Crystal & Theory & TS Mo···N distance (bond cleavage) [Å] & Imaginary frequency of the transition state (magnitude, rigid slab) [1/cm] & net Bader charge on the adsorbate in the activated complex [e] & ZPE correction to the forward barrier [eV] \\
\hline
reaction Mo((CH3)3CN)2(N(CH3)2)2(NH2)* → Mo((CH3)3CN)2(N(CH3)2)(NH2)* + N(CH3)2* on Mo/N-terminated β-Mo2N(001) & rev-vdW-DF2 & 3.61 & 91 & -1.59 & -0.05 \\
the reaction Mo((CH3)3CN)2(N(CH3)2)2* → Mo((CH3)3CN)(N(CH3)2)2* + (CH3)3CN* on Mo(111) & rev-vdW-DF2 & 2.60 & 52 & -2.10 & 0.03 \\